Simulation summary

At the rev-vdW-DF2 level, AlH* + * → Al* + H* on Pt(111), with * a surface site (remark: this method puts whole depositions too far uphill) shows an energy change of the surface reaction, each species adsorbed on its own of -0.02 eV.